Calculated properties

ωB97M(2)//PBE0-D3(BJ) gives the gas-phase reaction RuO3 → RuO + O2 (remark: not checked against measurements; far from the other functionals; spin-orbit coupling is treated only roughly) a heat of reaction, ΔH, at 298 K of 513.9 kJ mol⁻¹.